First-principles data

H interstitial in 1:2:1 (In:Ga:Zn) amorphous In-Ga-Zn oxide, 171-atom supercell, sample 5
functional: DD-PBE0 + transition-state theory with r2SCAN prefactors
remark: a learned potential made the glass; the activation energy is too high, to judge by measurements; the highest saddle's energy is only estimated
log10 of the diffusion pre-exponential factor D0 in cm²/s, charge state +1, 100 to 400 °C: -1.5

reactant complex of the gas-phase addition MoO2(acac)2 + BCl3 → MoO(BCl2O)(acac)2Cl, singlet; acac: acetylacetonate
functional: ωB97X-V
scissile B–Cl bond distance: 1.85 Å
bond order (Mayer) of the B–Cl bond broken on going from reactants to products: 1.08
Mo-Cl bond distance (bond that forms during the reaction): 3.87 Å
molybdenum-chlorine bond order from Mayer analysis for the bond that the reaction forms: 0.04
B-O bond distance (bond that forms during the reaction): 1.51 Å
boron-oxygen bond order from Mayer analysis for the bond that the reaction forms: 0.77

amorphous In-Ga oxide (In:Ga = 1:2), O atom (bonded to 1 In and 2 Ga; 3.17 Å from the defect) at an O vacancy (charge +2; the missing O was bonded to 2 Ga; nearest metals Ga at 2.2 Å, Ga at 2.7 Å, Ga at 2.9 Å, In at 3.4 Å and In at 3.5 Å)
functional: LAK on r2SCAN geometries
remark: such values missed their lab check; a learned potential made the glass
¹⁷O quadrupole coupling C_Q (eQV_zz/h): 4.77 MHz

NbAl3 (space group I4/mmm), Ni migration by the vacancy mechanism, on Al's site, paired with a vacancy of Al
functional: PBEsol on r2SCAN geometries
remark: the same calculation in r2SCAN missed its lab check
diffusion activation energy at constant vacancy concentration: 2.02 eV

N₂ adsorbed on the bare (100) facet of Cu, not dissociated, surface concentration 0.99E14 cm-2
functional: r2SCAN+rVV10
shortest N_ads–Cu_surf bond distance: 1.96 Å
largest N-N bond length change, adsorbed minus free molecule: 0.009 Å

gaseous AlMe2(NEt2), name: (diethylamido)dimethylaluminium
functional: G0W0@ωB97X-D3(BJ)//ωB97X-D3(BJ)
remark: not checked against measurements
negative of the energy of occupied level 14 relative to vacuum, counted from the highest, degenerate levels grouped: 20.6 eV
negative of the energy of occupied level 15 relative to vacuum, counted from the highest, degenerate levels grouped: 21.8 eV
negative of the energy of occupied level 16 relative to vacuum, counted from the highest, degenerate levels grouped: 22.7 eV
negative of the energy of occupied level 17 relative to vacuum, counted from the highest, degenerate levels grouped: 24.1 eV
negative of the energy of occupied level 18 relative to vacuum, counted from the highest, degenerate levels grouped: 27.2 eV

OH-terminated amorphous HfO₂ (6.7 OH nm⁻²), Cl atom (in Cl4Ta; bonded to Ta; accepting an H bond from O) of the adsorbed product of the step O-H* + TaCl5 → O-TaCl4* + HCl, coverage = 0.84/nm2
functional: HSE06 ΔSCF on r2SCAN+rVV10 geometries
remark: not checked against measurements; one small patch, and a learned potential made the glass; the product may have lower forms
EB(Cl 2p3/2) minus mean EB of the 5 Cl bonded to Ta in gaseous TaCl₅: -3.23 eV

(0001) surface of β-Si₃N₄ with 6.0 NH₂ nm⁻² and 6.0 NH nm⁻², etch step (*N)2(*NH)SiF + HF(g) + HF(g) → (*N)(*NH)SiF2 + *NH + HF(g) (HF breaking the Si-N back bond (to *N), with a second HF as the proton's relay), surface area of 1.50 nm² per cell
functional: RPBE//r2SCAN+rVV10
remark: not checked against measurements
energy change of reaction, separated reactants to products after desorption: 0.89 eV
reaction energy ΔE = E(separated products) − E(separated reactants), best site found: 0.13 eV
ΔE from separated reactants to adsorbed products, prior to desorption: 0.79 eV

perovskite BaTiO₃ with 1 Sc_Ti and 1 Nb_Ti substitutions in 8 formula units, zero-stress geometry with Cm symmetry, lowest-energy atomic arrangement found, axes chosen so that apc ≤ bpc ≤ cpc
functional: r2SCAN+rVV10
remark: not checked against measurements
lattice constant a: 4.020 Å
lattice parameter b: 4.020 Å
lattice parameter c: 4.067 Å
cell volume per formula unit: 65.71 Å³
mean angle subtended at a shared anion by adjacent octahedral cations: 173.4 degrees
maximum absolute deviation of the lattice angles α, β, γ from 90°: 0.1 degrees

ceria (cerium(IV) oxide), Ar interstitial (Arᵢ), chemical potentials referenced to the elemental phases
functional: DFT-HSE06
remark: a lower state may be missing; the guest may have taken a host atom's site; not checked against measurements
ΔEf(q = +2) with the Fermi energy at the VBM: 4.51 eV

AlEt3 adsorbed on fluorinated rutile TiO2(110), with 5.2 terminal F and 5.2 bridging F per nm², coverage 0.87 per nm², reacted: split into AlC2H5 (on F and O) and C4H10 (unbound), 2 Al-C bonds opened and 1 C-C bond formed
functional: r2SCAN+rVV10
remark: not checked against measurements; depends on the slab's thickness; counts from the monomer, though the vapour can be largely dimers; the surface is metastable, as it has a lower form; other products may be lower
reaction energy for chemisorption from the gas, with reaction at the surface (negative = exothermic): -5.22 eV

amorphous InGaZnO_x (In/Ga/Zn molar ratio 1/1/2), O atom (bonded to 1 In, 1 Ga and 1 Zn; 3.81 Å from the defect) at interstitial H (charge -1; as a hydroxyl; nearest metals Zn at 2.4 Å, Zn at 2.5 Å, Zn at 2.5 Å, Ga at 2.5 Å and Zn at 2.9 Å)
functional: DFT-r2SCAN
remark: not checked against measurements; a learned potential made the glass; it may ionize in a larger cell; metals trap two of the electrons, and in HSE06 such forms are almost never as stable as charge +1; without the cell's charged background, about 0.2 eV higher per unit of positive charge; with the core hole its sign may differ
initial-state O 1s core-level binding energy shift relative to the O average in the defect-free film: -0.16 eV
initial-state contribution to the O 1s binding energy shift, referenced to the same atom with no defect present: 0.01 eV